{"compound": "Pt2Pd7", "space_group": "P-62m", "system": "(10-10) surface, 6.6 Å film", "method": "DFT-r2SCAN", "work function [eV]": 5.46}
{"compound": "AuAgIn (0 0 1)", "space_group": "P4/nmm", "system": "8.7 Å thick film", "method": "BEEF-vdW", "work function [eV]": 4.75}
{"compound": "Fe4NiAl5 (1 1 0)", "space_group": "P4/mmm", "system": "6.1 Å thick film", "method": "DFT-PBEsol", "work function [eV]": 4.84}
{"compound": "InSbSe2 (10-10)", "space_group": "R-3m", "system": "4.8 Å thick film", "method": "DFT-PBEsol", "work function [eV]": 4.49}
{"compound": "Ta3Nb3Pt2 (10-10)", "space_group": "R32", "system": "4.2 Å thick film", "method": "HSE03", "work function [eV]": 3.90}
{"compound": "Pt2Ag", "space_group": "P-3m1", "system": "(0001) surface, 14.0 Å film", "method": "DFT-PBEsol", "work function [eV]": 5.90}
{"compound": "Sc6MnAs2", "system": "(10-10) surface slab, ≈12-Å-thick layer, indices in the ordered crystal's lattice basis", "method": "DFT-PBEsol", "work function [eV]": 3.05}
{"compound": "Ag3CuIn3", "space_group": "P63/mmc", "system": "(10-10) surface, 14.4 Å film", "method": "DFT-HSE06", "work function [eV]": 4.05}
{"compound": "BaSr3Zn2", "space_group": "C2/m", "system": "(110) surface, 12.8 Å film", "method": "DFT-HSE06", "work function [eV]": 2.55}
{"compound": "Nb3Rh (1 1 0)", "space_group": "Fm-3m", "system": "4.5 Å thick film", "method": "DFT-HSE06", "work function [eV]": 4.32}
{"compound": "NbRh", "system": "(101) surface slab, ~11 Å thick, outermost Nb replaced by Zr", "method": "HSEsol", "work function [eV]": 4.19}
{"compound": "CoNi2Te2 (0 1 0)", "space_group": "Ibam", "system": "10.4 Å thick film", "method": "DFT (LDA)", "work function [eV]": 4.43}